DFT results

Task: estimate the PBEsol+DMFT result for dicobalt nitride (Pnnm, no. 58).
Answer: maximum long-time d-shell magnetic moment in the paramagnetic phase 0.279 Bohr magnetons, max. d-shell μ<sub>inst</sub> 1.542 Bohr magnetons and quasiparticle mass renormalization 1.619

Q: What does PBEsol+DMFT give for In<sub>4</sub>Au<sub>4</sub>Cu<sub>3</sub>Co (P2/m, no. 10)?
A: The maximum long-time d-shell magnetic moment in the paramagnetic phase is 0.319 Bohr magnetons, the max. d-shell μ<sub>inst</sub> is 1.456 Bohr magnetons and the quasiparticle mass renormalization is 1.241.